Calculated properties

Compound  Space group  Method  Result
YMgAl  P-62m  r²SCAN  r2SCAN electron-phonon resistivity at 300 K in the lowest-resistivity direction 21.00 μΩ cm; resistivity anisotropy ρ$_{max}$/ρ$_{min}$ (r2SCAN) 2.61; phonon-limited resistivity at 77 K from the Ziman formula (r2SCAN) 5.19 μΩ cm; temperature coefficient of resistivity (TCR) due to electron-phonon scattering at 300 K 0.371 % per K; Drude momentum relaxation time at T = 300 K calculated with r²SCAN 41.7 fs; unscreened plasma frequency ω$_{p}$ from the r²SCAN functional 1.81 eV
RuOsAu$_{3}$Al$_{3}$  P4mm  r²SCAN  r2SCAN electron-phonon resistivity at 300 K in the lowest-resistivity direction 7.77 μΩ cm; resistivity anisotropy ρ$_{max}$/ρ$_{min}$ (r2SCAN) 3.97; phonon-limited resistivity at 77 K from the Ziman formula (r2SCAN) 1.95 μΩ cm; r2SCAN relative temperature coefficient of the electron-phonon resistivity, d(ln ρ)/dT, at 300 K 0.358 % per K; Drude momentum relaxation time at T = 300 K calculated with r²SCAN 16.0 fs; unscreened plasma frequency ω$_{p}$ from the r²SCAN functional 5.44 eV
Sc$_{3}$GaN  Pm-3m  r²SCAN  r2SCAN electron-phonon resistivity at 300 K in the lowest-resistivity direction 22.08 μΩ cm
Mg$_{2}$IrH$_{2}$  I4/mmm  r²SCAN  r2SCAN electron-phonon resistivity at 300 K in the lowest-resistivity direction 23.53 μΩ cm; resistivity anisotropy ρ$_{max}$/ρ$_{min}$ (r2SCAN) 1.39; phonon-limited resistivity at 77 K from the Ziman formula (r2SCAN) 2.49 μΩ cm; r2SCAN relative temperature coefficient of the electron-phonon resistivity, d(ln ρ)/dT, at 300 K 0.463 % per K; Drude momentum relaxation time at T = 300 K calculated with r²SCAN 8.6 fs; unscreened plasma frequency ω$_{p}$ from the r²SCAN functional 4.68 eV
ThNiAl  P-62m  r²SCAN  r2SCAN electron-phonon resistivity at 300 K in the lowest-resistivity direction 31.11 μΩ cm; resistivity anisotropy ρ$_{max}$/ρ$_{min}$ (r2SCAN) 2.37; phonon-limited resistivity at 77 K from the Ziman formula (r2SCAN) 9.81 μΩ cm; r2SCAN relative temperature coefficient of the electron-phonon resistivity, d(ln ρ)/dT, at 300 K 0.35 % per K; Drude scattering time τ at 300 K 13.3 fs; unscreened plasma frequency ω$_{p}$ from the r²SCAN functional 2.70 eV
Hf$_{2}$InC MAX phase  P6$_{3}$/mmc  r²SCAN  r2SCAN electron-phonon resistivity at 300 K in the lowest-resistivity direction 9.21 μΩ cm
LaPtSb  P6$_{3}$mc  r²SCAN  r2SCAN electron-phonon resistivity at 300 K in the lowest-resistivity direction 55.37 μΩ cm; resistivity anisotropy ρ$_{max}$/ρ$_{min}$ (r2SCAN) 3.26; phonon-limited resistivity at 77 K from the Ziman formula (r2SCAN) 15.04 μΩ cm; r2SCAN relative temperature coefficient of the electron-phonon resistivity, d(ln ρ)/dT, at 300 K 0.34 % per K; Drude momentum relaxation time at T = 300 K calculated with r²SCAN 21.8 fs; unscreened plasma frequency ω$_{p}$ from the r²SCAN functional 1.76 eV
Pt$_{5}$InGe  P4/mmm  r²SCAN  r2SCAN electron-phonon resistivity at 300 K in the lowest-resistivity direction 15.38 μΩ cm
Y3GePo2  P-3m1  r²SCAN  r2SCAN electron-phonon resistivity at 300 K in the lowest-resistivity direction 37.15 μΩ cm
perovskite CaNiH$_{3}$  -  r²SCAN  r2SCAN electron-phonon resistivity at 300 K in the lowest-resistivity direction 2.64 μΩ cm; resistivity anisotropy ρ$_{max}$/ρ$_{min}$ (r2SCAN) 1; phonon-limited resistivity at 77 K from the Ziman formula (r2SCAN) 0.13 μΩ cm; r2SCAN relative temperature coefficient of the electron-phonon resistivity, d(ln ρ)/dT, at 300 K 0.801 % per K; Drude momentum relaxation time at T = 300 K calculated with r²SCAN 67.9 fs; unscreened plasma frequency ω$_{p}$ from the r²SCAN functional 5.23 eV
YPd5Al2  I4/mmm  r²SCAN  r2SCAN electron-phonon resistivity at 300 K in the lowest-resistivity direction 8.03 μΩ cm
LiScSn$_{2}$  P4/mmm  r²SCAN  r2SCAN electron-phonon resistivity at 300 K in the lowest-resistivity direction 20.49 μΩ cm; resistivity anisotropy ρ$_{max}$/ρ$_{min}$ (r2SCAN) 1.4; phonon-limited resistivity at 77 K from the Ziman formula (r2SCAN) 4.07 μΩ cm; r2SCAN relative temperature coefficient of the electron-phonon resistivity, d(ln ρ)/dT, at 300 K 0.354 % per K; Drude momentum relaxation time at T = 300 K calculated with r²SCAN 8.8 fs; unscreened plasma frequency ω$_{p}$ from the r²SCAN functional 4.95 eV